Calculated properties

When the reaction HF(g) → HF(surface, split or whole) on initially clean (010) facet of α-phase MoO3 with HF adsorbed to a surface density of 5.4 × 10¹⁴ molecules/cm² (1.29 nm² cell) is calculated with HSE06//r2SCAN+rVV10 (remark: not checked against measurements; a rebuilt layer, which a real surface needn't reach; the slab may be too thin), the mean reaction energy between zero coverage and this coverage is -0.41 eV and the coverage-averaged reaction energy, 3.1 nm⁻² → this coverage is -0.58 eV. When a shorted capacitor of polar (Pca21) HfO2 (001) between Ti-ended TiN(111) electrodes (8 cation planes thick, rock-salt TiN strained to fit the film, abrupt single-domain model, polarization counted from cubic fluorite, with 1/2 O removed and 1/2 N added for each outermost cation at its top interface, polarized away from the top interface) is calculated with r2SCAN+rVV10 (remark: not checked against measurements), the out-of-plane electric field Ez inside the film (negative if antiparallel to P) is -1.5 MV/cm. When the gas-phase dissociative electron attachment e⁻ + VH(OEt)3 → V(OEt)3 + H⁻ is calculated with B2GP-PLYP-D3(BJ)//ωB97X-D3(BJ) (remark: not checked against measurements), the Eth (thermochemical, 0 K) is 1.78 eV. When a Zn atom (bonded to 4 O at 1.91 to 2.00 Å) in a-InGaZnO4 cooled at a rate of 3 × 10¹² K/s (defect-free, quenched sample 6) is calculated with LAK on r2SCAN geometries (remark: such values missed their lab check; a learned potential made the glass), the ⁶⁷Zn NQCC (C_Q) is -16.7 MHz. When Y-doped wurtzite AlN with Y on 8.33% of cation sites ((0001) film at +2% biaxial strain, one quasi-random Al44Y4N48 cell, uniform polarization reversal through the layered hexagonal structure) is calculated with LDA (remark: not checked against measurements), the energy barrier for polarization reversal is 234.8 meV per formula unit and the reaction energy of polarization switching, E_final − E_initial, without dopant rearrangement is 0.4 meV per formula unit. When a surface Ga atom (bonded to 2 As, and to 2 F of the adsorbate; 0.5 Å below the adsorbate-free surface's top heavy atom) beside reacted ClF3 (split into Cl (on As), F (on As) and 2 × F (on Ga)) on clean (110) surface of GaAs (coverage 0.74 per nm²) is calculated with r2SCAN+rVV10 (remark: other products may be lower), the shortest Ga–As bond length is 2.41 Å, the Ga-As bond length (max) is 2.43 Å, the min. Ga-F bond length (F in adsorbate) is 1.79 Å and the longest Ga–F(ads) bond length is 2.01 Å. When the v_O-N_O complex in corundum (alumina) (charge 0, C1 symmetry, local vibrational mode: the only one) is calculated with r2SCAN (remark: its lab check passed, but had no case like this), the harmonic wavenumber ν̃ is 930 1/cm and the harmonic vibrational frequency with the defect's ¹⁴N replaced by ¹⁵N is 908 1/cm. We ran G0W0@ωB97X-D3(BJ)//ωB97X-D3(BJ) on gaseous Si(OMe)2(OiPr) (name: isopropoxodimethoxosilicon) (remark: not checked against measurements) and found that its binding energy of occupied level 13, counted from the highest, with levels of like energy grouped is 14.8 eV, its binding energy of occupied level 14, counted from the highest, with levels of like energy grouped is 15.2 eV, its binding energy of occupied level 15, counted from the highest, with levels of like energy grouped is 15.5 eV, its binding energy of occupied level 16, counted from the highest, with levels of like energy grouped is 15.7 eV, its binding energy of occupied level 17, counted from the highest, with levels of like energy grouped is 16.4 eV and its binding energy of occupied level 18, counted from the highest, with levels of like energy grouped is 16.8 eV. When C on Se's site in cristobalite-like GeSe2 (space group I-42d) is calculated with G0W0@r2SCAN + r2SCAN+rVV10 relaxation energies (remark: not converged with the cell's size; not checked against measurements), the trap level Et − Ev (+/-) is 0.92 eV. We ran HSE06-D3(BJ)//r2SCAN+rVV10 on the etch step (*N)2SiF2 + H(g) → (*N)SiF2• + *NH (H• breaking the Si-N back bond, from the N side; once the site has reacted with 1 HF; the site also has a dative bond to *NH2) on β-Si3N4(0001) with 6.0 NH2 and 6.0 NH per nm² (1.50 nm² cell) (remark: this method missed its lab check on barriers; semilocal DFT tends to lower or remove radicals' barriers) and found that its E(TS) − E(adsorbed state) is 0.61 eV and its max_(i<j) (Ej − Ei) along the reaction path is 0.61 eV. We ran HSE06 on Pt on Hf's site in HfZrO4 (space group Pc) (polar orthorhombic phase, Hf and Zr in alternate (001) planes, charge -1, spin 1/2, about C1 symmetry, nucleus: Zr with 7 O at 2.03 to 2.28 Å, 3.22 Å from the atom with the most spin) (remark: hardly checked against measurements for such a metal; the isotropic part is numerically unsure by about 3 MHz; the isotropic part lacks core polarization) and found that its A(⁹¹Zr) principal value (smallest in magnitude) is 3.30 MHz, its ⁹¹Zr hyperfine interaction tensor eigenvalue of second-largest magnitude is 3.41 MHz and its ⁹¹Zr hyperfine interaction tensor eigenvalue of greatest magnitude is 3.91 MHz. When the ligand transfer F* + TiCl4 → Cl* + TiFCl3, which hands Cl to a top Ca atom (originally bonded to 7 F) on CaF2 (111) (1.52 nm² cell) is calculated with HSE06-D3(BJ)//r2SCAN+rVV10 (remark: not checked against measurements), the adsorption energy of the reactant in the initial state, negative when bound is -1.30 eV, the E_rxn, isolated reactants to isolated products is -0.47 eV, the reaction energy from the separated reactants to the adsorbed products, before desorption is -1.70 eV and the reaction energy of the product desorption step is 1.23 eV. We ran transition-state theory with Eckart tunneling on PW6B95-D3(BJ)//ωB97X-D3(BJ) on the gas-phase ligand exchange NiCp(NO) + Al(CH3)3 → Ni(CH3)(NO) + Al(CH3)2Cp (remark: not checked against measurements; in ωB97M-V at 300 °C it's limited by the products' separation, so only an upper bound; spin-contaminated; overstated, as the saddle lies below the reactants) and found that its log₁₀ of the rate coefficient in cm³ molecule⁻¹ s⁻¹ at 100 °C in the high-pressure limit is -27.2, its log₁₀ of the rate coefficient in cm³ molecule⁻¹ s⁻¹ at 200 °C in the high-pressure limit is -23.1, its log₁₀ of the rate coefficient in cm³ molecule⁻¹ s⁻¹ at 300 °C in the high-pressure limit is -20.4 and its log₁₀ of the rate coefficient in cm³ molecule⁻¹ s⁻¹ at 400 °C in the high-pressure limit is -18.5. We ran LDA on an AbA/BcB/CaC/AbA/CaC/AbA-stacked 6-layer WS2 (sites lettered from the bottom, anions in capitals) (remark: not checked against measurements) and found that its perpendicular separation of neighbouring atomic planes across the gap between layers 1 and 2 from the bottom is 2.934 Å, its perpendicular separation of neighbouring atomic planes across the gap between layers 2 and 3 from the bottom is 2.940 Å, its perpendicular separation of neighbouring atomic planes across the gap between layers 3 and 4 from the bottom is 2.942 Å, its perpendicular separation of neighbouring atomic planes across the gap between layers 4 and 5 from the bottom is 2.943 Å and its perpendicular separation of neighbouring atomic planes across the gap between layers 5 and 6 from the bottom is 2.936 Å. We ran PBEsol + spin-orbit coupling + Landauer transport on interstitial O at the Σ27 35.4° asymmetric GB (1 -4 1)/(-11 -4 5) in fcc Ir (site ranked 112 of 123 from the most stable by a learned potential, 1.06 solute atoms per nm²) (remark: the same calculation in r2SCAN missed its lab check on pure metals' clean boundaries) and found that its segregation-induced change in GB specific resistance is 0.097 fΩ m², its resistance-area product is 0.746 fΩ m², its electron reflection coefficient R (mean), (1 -4 1) side incidence is 59.2 %, its electron reflection coefficient R (mean), (-11 -4 5) side incidence is 58.9 % and its Landauer–Büttiker conductance per unit area is 0.7915 ×10¹⁵ S/m². When an ordered monolayer of the alkyne C14H26 (R-C≡CH → RCC* + ½ H2, R = dodecyl) on clean Al(111) (4.15 molecules per nm², 2 per cell) is calculated with BEEF-vdW on rev-vdW-DF2 geometries (remark: not checked against measurements), the WF of the uncoated surface is 4.27 eV. We ran PW6B95-D3(BJ)//ωB97X-D3(BJ) on the gas-phase oxidative addition Ru(chd)(CO)2 + GeH4 → RuH(GeH3)(chd)(CO)2 (chd: 1,3-cyclohexadiene) (remark: the same calculation in ωB97M-V missed its lab check on transition metals' reaction enthalpies; a species has a lower, rearranged form) and found that its ΔHr(T = 298 K) is -96.4 kJ/mol. When the Ti_Zr-N_O complex in m-zirconia (in its lowest form at each charge) is calculated with HSE06 (remark: the supercell may bias an open shell's anisotropy; not checked against measurements), the E_f(strained) − E_f(unstrained) for q = +2 at EF = E_VBM, hydrostatic ΔV/V0 = -1.5% is -51 meV, the ΔE_form (-2% biaxial strain, (001) plane, q = +2, EF at VBM) is -370 meV, the change in defect formation energy at -1% strain under uniaxial stress along [100], charge state +2, Fermi level at the VBM is -50 meV and the change in defect formation energy at +1% strain under uniaxial stress along [100], charge state +2, Fermi level at the VBM is 52 meV. When an O atom (in C5H5MgO3; bonded to C and O; accepting an H bond from O; one of 2 alike) of the adsorbed product of the step O-Mg(C5H5)* + O3 → O-Mg(C5H5O3)* (earlier: MgCp2 binds at O-H and loses Cp as CpH) on α-cristobalite SiO2(101) surface with 4.9 single silanol groups per nm² (coverage 0.61 per nm²) is calculated with r2SCAN on r2SCAN+rVV10 geometries (remark: the product may have lower forms; less sure, as electrons probably drifted into a level that the hole pulls down), the net Bader charge of the core-ionized oxygen atom, core-hole charge included is -0.36 e and the ΔN_Bader of the adsorbate (core-hole state minus ground state, overestimates charge transfer) is 0.09. We ran DD-PBE0 on HSE06 geometries on the Nb_Hf-La_Hf complex in monoclinic hafnium oxide (charge +2, spin 1, about C1 symmetry, nucleus: O with 3 Hf at 2.13 to 2.16 Å, 1 O at 2.36 Å and 1 La at 2.37 Å, 2.36 Å from the atom with the most spin) and found that its Fermi contact hyperfine coupling a_iso of ¹⁷O is -3.49 MHz, its electron–nuclear dipolar coupling constant T for ¹⁷O (A∥ = A_iso + 2T) is -5.62 MHz and its Voronoi spin population of the atom is 0.061 electrons. We ran r2SCAN on Co on In's site in zinc-blende InAs (space group F-43m) (charge -1, 3 unpaired electrons) (remark: the host's gap nearly or wholly closes in this functional) and found that its on-site IFC of Co (isotropic) is 7.8 eV/Å². We ran r2SCAN on an O atom (bonded to 1 In and 2 Zn; to 1 In and 3 Zn without the defect; 3.54 Å from the defect) at an O vacancy holding one H (charge +1; as H on metal; the missing O was bonded to 2 In and 1 Zn; nearest metals Zn at 1.8 Å, In at 2.1 Å, In at 2.6 Å, In at 3.7 Å and Zn at 3.8 Å) in In-Zn-O in the amorphous phase (In:Zn at. ratio 2:1) (remark: such values missed their lab check; a learned potential made the glass; includes a lasting rearrangement of the glass) and found that its ¹⁷O QCC (C_Q) is 2.17 MHz and its asymmetry parameter η of the electric field gradient tensor is 0.75. When gaseous SnH2F2 (name: difluorodihydridotin) is calculated with binary-encounter-Bethe (BEB) theory on G0W0 levels//ωB97X-D3(BJ) (remark: not checked against measurements), the position of the maximum in the electron ionisation cross-section is 92 eV. When a Mo_Al center in 2H-aluminum nitride (charge +2, spin 1/2, about Cs symmetry, nucleus: Mo with 4 N at 1.88 to 1.95 Å, part of the defect and with the most spin) is calculated with HSE06 (remark: not checked against measurements), the ⁹⁵Mo quadrupolar coupling constant CQ is -6.15 MHz and the ηQ is 0.34.